Calculated properties

Compound & Space group & Case & Theory & Result \\
\hline
Heusler Ni$_{2}$NbAl & - & - & r2SCAN meta-GGA & highest zone-centre vibrational wavenumber excluding the longitudinal-optical (LO) shift 307 1/cm; lowest optical phonon frequency 117 1/cm; r.m.s. frequency √⟨ω²⟩ of the vibrational modes 191 1/cm \\
KLiCd$_{2}$Bi$_{2}$ & P-3m1, No. 164 & temperature: 300 & r2SCAN meta-GGA & undoped Seebeck coefficient at room temperature on which both scattering models agree -48 μV/K \\